Calculated properties

With HSE, we obtain for Sn₃SeTeS (space group C2) (remark: doubtful: the cell and its end members may not have kept one structure) a mixing energy relative to Sn₃SeTe₂ and Sn₃SeS₂ in the Immm structure of 17.3 meV/atom.